C20H15NO3 in P-1 by r2SCAN+rVV10 => mean Bader basin volume (C) 10.1 Å³, mean Bader basin volume (H) 5.9 Å³, mean Bader basin volume (O) 17.1 Å³, mean Bader basin volume (N) 14.0 Å³
PdCaSi2 in Cmcm by r2SCAN => resistivity times mean free path along worst axis 24.3 ×10⁻¹⁶ Ω m²
Bi2ZnO5 in Pbca by r2SCAN + SOC => valence spin splitting 0.00 meV, valence spin splitting coefficient α 0.00 eV Å, conduction spin splitting 0.00 meV, conduction spin splitting coefficient α 0.00 eV Å
Hg2NaIO6 in R-3 by r2SCAN => distance to the next valence band 0.00 eV